DFT (r2SCAN) gives Bi2Au3Na3 [P-3m1] a density of 7.38 g/cm³, an energy above competing phases of 189 meV/atom, a cohesive energy of 2.44 eV/atom and a states at Fermi level of 0.14 per eV per atom.
DFT (r2SCAN) gives Zn6SnO8 [Fm-3m] a density of 6.65 g/cm³, an energy above competing phases of 139 meV/atom and a cohesive energy of 3.87 eV/atom.
r²SCAN+rVV10 predicts that Ba2NiRhF [R3m] has a density of 5.98 g/cm³, a cohesive energy of 4.48 eV/atom and a states at Fermi level of 0.664 per eV per atom.
DFT (r2SCAN) gives IrBaP [P213] a density of 8.71 g/cm³, a cohesive energy of 5.27 eV/atom and a states at Fermi level of 0.28 per eV per atom.
DFT (r2SCAN) gives AlGaLuSi2 [P3m1] a density of 5.64 g/cm³, an energy above competing phases of 82 meV/atom, a cohesive energy of 4.32 eV/atom and a states at Fermi level of 0.29 per eV per atom.
r²SCAN+rVV10 gives Hf2TaTe2 [I4/mmm] a density of 11.07 g/cm³, an energy above competing phases of 10 meV/atom, a cohesive energy of 5.99 eV/atom and a states at Fermi level of 0.38 per eV per atom.
DFT (r2SCAN) predicts that BaB2C4 [Ama2] has a density of 3.69 g/cm³, an energy above competing phases of -24 meV/atom and a cohesive energy of 6.71 eV/atom.
DFT (r2SCAN) predicts that PtK4H6 [R-3m] has a density of 2.09 g/cm³, a cohesive energy of 2.45 eV/atom and a states at Fermi level of 0.173 per eV per atom.
DFT (r2SCAN) predicts that Ir2Lu3Li7 [P4/mmm] has a density of 6.33 g/cm³, a cohesive energy of 3.53 eV/atom and a states at Fermi level of 0.498 per eV per atom.
DFT (r2SCAN) gives Ni3AcBaAs3O [P4/nmm] a density of 7.38 g/cm³, an energy above competing phases of -22 meV/atom, a cohesive energy of 4.75 eV/atom and a states at Fermi level of 0.56 per eV per atom.
DFT (r2SCAN) predicts that PbHg2Au4 [R-3m] has a density of 15.19 g/cm³, an energy above competing phases of 61 meV/atom, a cohesive energy of 2.47 eV/atom and a states at Fermi level of 0.38 per eV per atom.
DFT (r2SCAN) gives Sr2TaSbO6 [R-3] a density of 6.64 g/cm³ and a cohesive energy of 5.83 eV/atom.
r²SCAN+rVV10 predicts that LiSr2MnH6 [P-3m1] has a density of 3.90 g/cm³, an energy above competing phases of 26 meV/atom and a cohesive energy of 2.81 eV/atom.
r²SCAN+D4 gives aluminum antimonate (AlSbO4) [P-421m] a density of 5.80 g/cm³ and an energy above competing phases of -106 meV/atom.
DFT (r2SCAN) predicts that ReTi2C3 [P63/mmc] has a density of 8.81 g/cm³, a cohesive energy of 7.20 eV/atom and a states at Fermi level of 0.354 per eV per atom.
DFT (r2SCAN) gives tin niobate (SnNb2O6) [R3] a density of 5.31 g/cm³, an energy above competing phases of 29 meV/atom and a cohesive energy of 6.24 eV/atom.